Computed values

wurtzite AlN with Ca on 25% of the cation sites and Si on 25% of the cation sites, stress-free, one quasi-random Al24Ca12Si12N48 cell
functional: r2SCAN+rVV10
remark: the same calculation in HSE06 missed its lab check
calculated E_gap (counting any defect levels): 2.59 eV

polar Pca2₁ Hf0.5Zr0.5O2 containing Mn on 9.38% of cation sites together with compensating O-site vacancies on 4.69% of O sites, no applied stress, one SQS realization with cell contents Zr15Hf14Mn3O61
functional: HSE06
remark: not checked against measurements
calculated E_gap (counting any defect levels): 3.46 eV

Lu-doped monoclinic HfO2 (P21/c) with Lu on 18.8% of cation sites and charge-compensating vacancies on 4.69% of O sites, no applied stress, one SQS realization with cell contents Hf26Lu6O61
functional: HSE06
remark: not checked against measurements
calculated E_gap (counting any defect levels): 5.26 eV

180° domain boundary on (21-30) in wurtzite GaN, IDB* inversion domain boundary, kinks every 2½ unit cells, wall step by motion of these kinks, biaxial strain of -2% normal to the c axis
functional: r2SCAN+rVV10
remark: not checked against measurements; small changes of the gap are unreliable
calculated E_gap (of a single domain, on the supercell's k-mesh): 2.44 eV
calculated E_gap (with the walls, on the supercell's k-mesh): 2.51 eV
valence band edge relative to the single-domain value: -0.02 eV
conduction band edge relative to a single domain's: 0.05 eV

non-polar orthorhombic (Pbcn) HfO2 with Ca on 3.12% of the cation sites and compensating vacancies on 1.56% of the O sites, stress-free, one quasi-random Hf31CaO63 cell
functional: r2SCAN+rVV10
remark: not checked against measurements
calculated E_gap (counting any defect levels): 4.14 eV

wurtzite ZnO with Li on 4.17% of the cation sites and Y on 4.17% of the cation sites, stress-free, one quasi-random Zn44Li2Y2O48 cell
functional: HSE06
remark: this method missed its lab check
calculated E_gap (counting any defect levels): 2.64 eV

Zn/O co-substituted wurtzite Al0.67Sc0.33N (8.33% of cation sites Zn, 8.33% of anion sites O), no applied stress, one SQS realization with cell contents Al28Sc16Zn4N44O4
functional: HSE06
remark: this method missed its lab check
calculated E_gap (counting any defect levels): 4.19 eV

Ga-doped monoclinic Hf0.5Zr0.5O2 (P21/c) with Ga on 6.25% of cation sites and charge-compensating vacancies on 1.56% of O sites, in-plane lattice fixed to the polar phase's (111) plane at +3% biaxial strain, most stable orientation of this phase, one Hf15Zr15Ga2O63 special quasirandom structure
functional: r²SCAN
remark: not checked against measurements
calculated E_gap (counting any defect levels): 4.32 eV